Simulation summary

We ran r2SCAN on CuKS (#63) and found that its lowest Γ-point phonon frequency excluding acoustic modes (imaginary reported as negative) is 64.60 cm⁻¹, its direction-averaged optical dielectric constant is 3.528 and its polarization-averaged long-wavelength refractive index is 1.878.

When ordered Cd$_{0.75}$Hg$_{0.25}$Te (#160) (+2.25% strain along [1$\bar{1}$00], no Poisson relaxation) is calculated with Stillinger-Weber (force field), the lowest Γ-point phonon frequency excluding acoustic modes (imaginary reported as negative) is 31.33 cm⁻¹.

We ran PET-OMat-S (machine-learned potential) on GaRbGeBr$_{6}$ (#149) and found that its lowest Γ-point phonon frequency excluding acoustic modes (imaginary reported as negative) is 10.44 cm⁻¹.

When In3Ga5Se5S3 (P3m1) (at 4 GPa) is calculated with PET-MAD-S 1.6+D3(BJ) (machine-learned potential), the lowest Γ-point phonon frequency excluding acoustic modes (imaginary reported as negative) is 18.89 cm⁻¹.

We ran PBEsol+D3(BJ) on NaH$_{2}$I (#11) and found that its lowest Γ-point phonon frequency excluding acoustic modes (imaginary reported as negative) is -192.5 cm⁻¹.

We ran EAM (force field) on Pb$_{3}$Mg$_{2}$ (#166) (+3.6% [0001]/[11$\bar{2}$0] shear strain) and found that its lowest Γ-point phonon frequency excluding acoustic modes (imaginary reported as negative) is 20.33 cm⁻¹.

We ran PET-OMat-S (machine-learned potential) on Sn$_{3}$InMo$_{2}$ (#42) and found that its lowest Γ-point phonon frequency excluding acoustic modes (imaginary reported as negative) is 94.17 cm⁻¹.

When ReAuO$_{4}$ (#82) is calculated with MACE-MPA-0 (machine-learned potential) (remark: doubtful: it relaxed to a cell whose proportions differ from the given one's by over 8%), the lowest Γ-point phonon frequency excluding acoustic modes (imaginary reported as negative) is -84.20 cm⁻¹.

When AgHTe (#11) is calculated with optB88-vdW, the lowest Γ-point phonon frequency excluding acoustic modes (imaginary reported as negative) is 55.25 cm⁻¹.

When arsenic sulfoiodide (#11) (in the AsSBr lattice) is calculated with r²SCAN+D3(BJ), the lowest Γ-point phonon frequency excluding acoustic modes (imaginary reported as negative) is 45.76 cm⁻¹.

When BeSr$_{2}$N$_{2}$ (#139) is calculated with r²SCAN+D4, the lowest Γ-point phonon frequency excluding acoustic modes (imaginary reported as negative) is 109.8 cm⁻¹, the direction-averaged optical dielectric constant is 5.032 and the polarization-averaged long-wavelength refractive index is 2.243.

We ran PBEsol on ordered HgSe$_{0.8}$Te$_{0.2}$ (#160) (+1.2% uniaxial deformation along [0001]) and found that its lowest Γ-point phonon frequency excluding acoustic modes (imaginary reported as negative) is 16.47 cm⁻¹.

We ran GFN1-xTB (tight binding) on rock-salt TiC (Fm-3m) (+1.5% uniaxial strain along [001], other dimensions held) and found that its lowest Γ-point phonon frequency excluding acoustic modes (imaginary reported as negative) is 334.5 cm⁻¹.

When Zr2Ag3 (P4/nmm) (-2% biaxial strain in the (100) plane) is calculated with PET-MAD-S 1.6 (machine-learned potential), the lowest Γ-point phonon frequency excluding acoustic modes (imaginary reported as negative) is 48.71 cm⁻¹.

When In$_{2}$AuPd (#164) ((0001) plane strained biaxially by +3%, remaining dimensions unchanged) is calculated with r2SCAN, the lowest Γ-point phonon frequency excluding acoustic modes (imaginary reported as negative) is 71.56 cm⁻¹.

We ran r2SCAN on Al$_{5}$GaP$_{5}$As (#8) (under an applied pressure of 1 GPa) and found that its lowest Γ-point phonon frequency excluding acoustic modes (imaginary reported as negative) is 87.93 cm⁻¹, its direction-averaged optical dielectric constant is 7.793 and its polarization-averaged long-wavelength refractive index is 2.792.

When α-AuTi (+2.4% uniaxial deformation along [001]) is calculated with PET-OMat-S (machine-learned potential), the lowest Γ-point phonon frequency excluding acoustic modes (imaginary reported as negative) is 90.83 cm⁻¹.

When Fe$_{2}$LaSiP (#107) is calculated with HSE06, the lowest Γ-point phonon frequency excluding acoustic modes (imaginary reported as negative) is 148.5 cm⁻¹.

We ran PBEsol+D3(BJ)-ATM on Sr2GeO4 (I4/mmm) (+2% biaxial strain in the (001) plane) and found that its lowest Γ-point phonon frequency excluding acoustic modes (imaginary reported as negative) is 122.9 cm⁻¹, its direction-averaged optical dielectric constant is 4.103, its polarization-averaged long-wavelength refractive index is 2.026 and its birefringence (n$_{e}$ − n$_{o}$) is -0.008.

We ran PBEsol on CaSn2Te3 (P-3m1) and found that its lowest Γ-point phonon frequency excluding acoustic modes (imaginary reported as negative) is 55.43 cm⁻¹.

When InAuNi (#74) (+2% uniaxial deformation along [010]) is calculated with HSE06, the lowest Γ-point phonon frequency excluding acoustic modes (imaginary reported as negative) is 28.55 cm⁻¹.

We ran MACE-MPA-0 (machine-learned potential) on AgYOS (#166) and found that its lowest Γ-point phonon frequency excluding acoustic modes (imaginary reported as negative) is 70.86 cm⁻¹.

When Pb5Se4Te (R3m) (on the lattice of Hg5Se4Te) is calculated with PBEsol, the lowest Γ-point phonon frequency excluding acoustic modes (imaginary reported as negative) is -45.00 cm⁻¹.

When AuAlSe2 (R-3m) is calculated with r2SCAN, the lowest Γ-point phonon frequency excluding acoustic modes (imaginary reported as negative) is 65.44 cm⁻¹, the direction-averaged optical dielectric constant is 7.586, the polarization-averaged long-wavelength refractive index is 2.754 and the birefringence (n$_{e}$ − n$_{o}$) is 0.501.

When BaZnTe2O7 (No. 40) (at 5 GPa) is calculated with r2SCAN, the lowest Γ-point phonon frequency excluding acoustic modes (imaginary reported as negative) is 64.81 cm⁻¹, the direction-averaged optical dielectric constant is 4.082 and the polarization-averaged long-wavelength refractive index is 2.020.

We ran r2SCAN on Zn$_{3}$Cd$_{2}$S$_{2}$Se$_{3}$ (#160) (+2% isotropic strain within the (11$\bar{2}$0) plane) and found that its lowest Γ-point phonon frequency excluding acoustic modes (imaginary reported as negative) is 30.83 cm⁻¹.

We ran r²SCAN+rVV10 on As2Se3 (Pnma) and found that its lowest Γ-point phonon frequency excluding acoustic modes (imaginary reported as negative) is 10.72 cm⁻¹.

When aluminum orthoniobate (#216) is calculated with PBEsol, the lowest Γ-point phonon frequency excluding acoustic modes (imaginary reported as negative) is 49.62 cm⁻¹, the direction-averaged optical dielectric constant is 2.314, the polarization-averaged long-wavelength refractive index is 1.521 and the birefringence (n$_{e}$ − n$_{o}$) is 0.000.

We ran SevenNet-l3i5 (machine-learned potential) on Mg3HgSe4 (Cmmm) and found that its lowest Γ-point phonon frequency excluding acoustic modes (imaginary reported as negative) is 40.79 cm⁻¹.

When Sc$_{2}$ZnSeTe$_{3}$ (#1) is calculated with PBEsol, the lowest Γ-point phonon frequency excluding acoustic modes (imaginary reported as negative) is 38.22 cm⁻¹, the direction-averaged optical dielectric constant is 8.106 and the polarization-averaged long-wavelength refractive index is 2.847.

We ran PBEsol on Mo$_{7}$Ta (#65) and found that its lowest Γ-point phonon frequency excluding acoustic modes (imaginary reported as negative) is 149.3 cm⁻¹, its electron-phonon coupling strength λ is 0.323 and its electron mean free path at room temperature is 15.46 nm.

We ran r2SCAN on W$_{3}$Hf$_{2}$ (#166) (in the Ti$_{2}$W$_{3}$ lattice) and found that its lowest Γ-point phonon frequency excluding acoustic modes (imaginary reported as negative) is 137.3 cm⁻¹.